First-principles data

We ran rev-vdW-DF2 on CH3CHI adsorbed on Ir(111) precovered with 4.8 I per nm² (1.03 nm² cell) (remark: an adsorbed state may be short-lived) and found that its Bader net charge Q_ads is 0.01 e, its work-function difference between the surface with and without the adsorbate is 0.09 eV and its highest harmonic wavenumber of the adsorbate is 3014 1/cm. When a Zn atom (bonded to 4 O; 2.03 Å from the defect) at an O vacancy (charge +2; the missing O was bonded to 2 In and 2 Zn; nearest metals Zn at 2.0 Å, In at 2.2 Å, Zn at 2.3 Å, In at 2.4 Å and In at 3.6 Å) in non-crystalline In-Zn oxide of metal composition In:Zn = 2:1 is calculated with HSE06 on r²SCAN geometries (remark: such values missed their lab check; a learned potential made the glass; includes a lasting rearrangement of the glass), the ⁶⁷Zn NQCC (C_Q) is 46.3 MHz. When a W vacancy near the interface of amorphous HfO2 on monolayer WSe2 (3.2 Å into the monolayer WSe2 from interface 2, at a site bonded to 6 Se) is calculated with HSE06+D3(BJ) (remark: one site in one model; the carrier is trapped on other atoms nearby; not converged with the cell's size; a broken-symmetry spin state; this method missed its lab check), the vertical level for charge -2 → -3 above the VBM of monolayer WSe2 is 1.40 eV, the E_relax after vertical transition (-2 → -3) is 0.31 eV, the vertical level for charge -3 → -2 above the VBM of monolayer WSe2 is 0.90 eV, the E_relax after vertical transition (-3 → -2) is 0.19 eV and the configuration coordinate displacement ΔQ for the -2/-3 transition is 3.6 amu^½ Å. We ran r²SCAN+rVV10 on the reaction Si-Si + HCl → Si-Cl + H-Si of one molecule with one Si-Si bond in non-crystalline SiOₓ of composition x = 1.75 (Si40O70 cell) (reaction at one typical bond 2.29 Å long, with 3 O and 1 Si around the attacked silicon and 3 O and 1 Si around the outgoing one, whose remaining bonds lie 108°, 109° and 111° from the reacting bond) (remark: barely checked against measurements; the glass is a bond-switching model; other bonds change too; probably about 0.2 eV too low, to judge by coupled cluster on molecules) and found that its ETS (vs. free gas + empty glass) is 1.64 eV and its activation energy relative to the molecule's lowest-energy state next to the bond is 2.07 eV. When Au substituting for Zr (AuZr) in monoclinic zirconia (defect charge of +1) is calculated with DFT-r2SCAN, the net Bader charge of one oxygen atom located 2.0 Å from the center of the defect, for the lower-valued of 2 kinds of site there is -1.14 e, the mean Bader charge on the 3 O atoms in the higher-valued of 2 groups at 2.0 Å from the defect centre is -1.05 e, the 2-atom average of the O net atomic charge (Bader) at 2.1 Å from the defect center is -1.15 e, the net atomic charge from Bader analysis for one O atom 2.9 Å from the center of the defect is -1.29 e, the net atomic charge from Bader analysis for one Zr atom 3.2 Å from the center of the defect is 2.66 e and the 2-atom average of the Zr net atomic charge (Bader) at 3.4 Å from the defect center is 2.67 e. We ran r²SCAN+rVV10 on a free-standing (001) slab of polar orthorhombic (Pca21) ZrO2 with 6 cation layers (polar axis [001], (1×2) surface cell of 53 Å² with 2 × (OH⁻ adsorbed on the P+ surface, H⁺ on the P− surface) and 2 Sc_Zr + 1 V_O, dopants at the slab center) (remark: not checked against measurements; the doped film is only metastable; includes a lasting rearrangement of the host) and found that its average bond-vector distortion on doping, cation layer 1 counted from the P⁺ face is 0.02 Å, its average bond-vector distortion on doping, cation layer 2 counted from the P⁺ face is 0.04 Å, its average bond-vector distortion on doping, cation layer 3 counted from the P⁺ face is 0.16 Å, its average bond-vector distortion on doping, cation layer 4 counted from the P⁺ face is 0.32 Å, its average bond-vector distortion on doping, cation layer 5 counted from the P⁺ face is 0.53 Å and its average bond-vector distortion on doping, cation layer 6 counted from the P⁺ face is 0.49 Å. When the band of the antisymmetric Hf-O stretch of OH bonded to two Hf (4 modes per cell) at the reacting site after the step O-H* + MoO2Cl2 → O-MoO2Cl* + HCl on hydroxylated monoclinic HfO2(001) slab carrying 7.6 bridging OH groups per square nanometer (supercell cross-section 1.1 nm²) is calculated with r²SCAN+rVV10 (remark: the product may have lower forms; less sure, as it couples to atoms that were held), the portion of the band attributable to the stated motion is 45 %. We ran binary-encounter-Bethe (BEB) theory on G0W0 levels//ωB97X-D3(BJ) on gaseous Zn(SMe) (name: (methanethiolato)zinc) (remark: not checked against measurements) and found that its total ionization cross section at an incident electron energy of 8 eV is 0.0217 Å², its total ionization cross section at an incident electron energy of 10 eV is 0.593 Å², its total ionization cross section at an incident electron energy of 12 eV is 1.54 Å², its total ionization cross section at an incident electron energy of 15 eV is 3.02 Å², its total ionization cross section at an incident electron energy of 20 eV is 5.43 Å² and its total ionization cross section at an incident electron energy of 30 eV is 8.59 Å². We ran DFT-r2SCAN on an extra O atom in amorphous Ta50Si20N30 (in one cell, at the most stable site, with nearby atoms Ta 2.14, Ta 2.17, Ta 2.18, Ta 2.19 Å away) (remark: a most stable site has a host atom moved to another place, and a lower one may have been missed; a learned potential made the glass) and found that its O vibrational frequency (frozen host, lowest of three modes) is 328 1/cm, its vibrational wavenumber of O in the frozen host (intermediate of three modes) is 362 1/cm and its wavenumber of the highest of three localised oxygen modes in a rigid host is 492 1/cm. When the reaction CH3OH* → CH2OH* + H* on Rh(111) precovered with 1.9 (EtCp) per nm² (1.57 nm² cell) is calculated with harmonic transition-state theory on r²SCAN+rVV10//rev-vdW-DF2 (remark: the same calculation in rev-vdW-DF2 missed its lab check on clean surfaces' barriers; the slab's lower magnetic state isn't used), the lg(k_fwd/s⁻¹) at 200 °C is 3.9, the lg(k_fwd/s⁻¹) at 300 °C is 5.3, the lg(k_fwd/s⁻¹) at 400 °C is 6.2, the base-10 logarithm of the per-site reverse rate constant in s⁻¹ at 300 °C and unit coverages is 4.3 and the log10 of the reactive sticking coefficient at 300 °C, neglecting site blocking by the layer is -4.5. We ran r²SCAN+rVV10 on the reaction GeH4(g) → GeH3* + H* (dissociative adsorption; GeH3 goes to the Ga atom and H to the Sb atom) at two bonded surface atoms (bare Ga and bare Sb) on clean GaSb(110) (1.58 nm² cell) (remark: not checked against measurements) and found that its adsorption energy before reaction (negative if bound) is -0.34 eV, its ΔE_rxn from the separated reactants to the product is -0.05 eV and its E(product, best site found) − E(separated reactants) is -0.64 eV. We ran harmonic transition-state theory on r²SCAN+rVV10//rev-vdW-DF2 on the reaction Ru(C6H6)(chd)* → Ru(cyclo[CCHCHCHCHCH])(chd)* + H* on Ru(10-15) precovered with 5.9 O per nm² (1.69 nm² cell, chd: 1,3-cyclohexadiene) (remark: the same calculation in rev-vdW-DF2 missed its lab check on clean surfaces' barriers; the layer rearranges into a higher form than its reference, and a lower one may exist; an adsorbate's ring lies on the surface, and has nearly left its metal; the search may have missed a lower arrangement of the layer; may be too fast, as any rise to the separated fragments isn't counted) and found that its lg(k_fwd/s⁻¹) at 200 °C is 8.2, its lg(k_fwd/s⁻¹) at 300 °C is 9.0 and its lg(k_fwd/s⁻¹) at 400 °C is 9.6. When a Mg–H defect pair (Mg_Hf–H_i) in HZO (space group #7) (spin-polarized, total moment 1 μB at charge state -2 and 0 μB at charge state -3) is calculated with DD-r²SCAN (remark: one charge is never the lowest (negative U); a lower electronic state was found; the pair isn't bound at some charges; one vibration describes it poorly; the carrier changes its orbital on the way; such barriers missed their lab check, and real ones can be far lower), the Marcus-theory energy barrier to electron capture, initial charge -2 is 0.00 eV. We ran rev-vdW-DF2 on the sublimation 1/4 K4(OSiMe3)4(s) → KC3H9OSi(g) (molecular crystal, space group F-43c, 2 formula units per primitive cell) (remark: this method missed its lab check on differences between like compounds; probably too high, as the crystal has no thermal expansion or disorder) and found that its molar sublimation entropy Δ_subS_m(298 K, 1 bar) is 207 J/(mol K). When a Mo–P defect pair (MoW–PSe) in 2H-tungsten diselenide (2H structure, lattice parameters fixed at measured values, net charge -1) is calculated with DFT-r2SCAN, the net atomic charge from Bader analysis for one W atom 4.2 Å from the center of the defect is 1.07 e. We ran PBEsol ΔSCF on r²SCAN geometries on a N–Si defect pair (NO–SiLa) in hexagonal lanthanum oxide (space group #164) (charge +2, on the O site with 4 La at 2.37 to 2.45 Å, atom: Si with 3 O at 1.65 to 1.67 Å and 1 N at 1.77 Å, part of the defect) (remark: such values missed their lab check; the frozen core may make Si's shifts 10 to 20% too large) and found that its Si 2p core-level binding energy shift relative to substitutional Si on the La site in charge state +1 is -0.11 eV.